Calculated properties

[r2SCAN+rVV10 on rescaled rev-vdW-DF2 geometries] W_Si defect 2.8 Å beneath the Si/Ti-terminated (131) surface of C54 TiSi2, unit cell with a < b < c (remark: the same calculation in rev-vdW-DF2 missed its lab check on pure metals): substitutional energy of W at the Si site (μ_W and μ_Si from the pure solids) = 1.63 eV, ΔE_seg (this site minus the equivalent site at 4.6 Å depth) = -0.47 eV
[BEEF-vdW on rescaled rev-vdW-DF2 geometries] N-terminated (10-11) surface of epsilon-phase TaN containing one Zn-on-Ta point defect at a depth of 0.6 Å (remark: the same calculation in rev-vdW-DF2 missed its lab check on pure metals): substitutional energy of Zn at the Ta site (μ_Zn and μ_Ta from the pure solids) = 1.51 eV, ΔE_seg (this site minus the equivalent site at 3.7 Å depth) = -2.19 eV
[r2SCAN+rVV10 on rescaled rev-vdW-DF2 geometries] H_Si defect 2.3 Å beneath the Mo/Si-terminated tetragonal MoSi2(110) surface, vacancy formation included, H at the side of the vacancy (remark: the same calculation in rev-vdW-DF2 missed its lab check on pure metals): E_f(H_Si) with μ_H = ½ E(H2, g) and μ_Si from bulk Si = 2.79 eV, ΔE_seg (this site minus the equivalent site at 4.5 Å depth) = 0.42 eV
[BEEF-vdW on rescaled rev-vdW-DF2 geometries] CoSi(100) slab with one Rh atom substituted at the Co site 3.0 Å below its Co/Si-terminated surface (remark: the same calculation in rev-vdW-DF2 missed its lab check on pure metals; the clean slab may be magnetic): E_sub (Rh from Rh(s), Co to FM Co(s)) = -0.11 eV